DFT results

With optB88-vdW, we obtain for a (0 0 1)-oriented Ir8Ni3 surface (space group C2/m, No. 12) (9.3-Å-thick slab) an electron work function of 4.55 eV.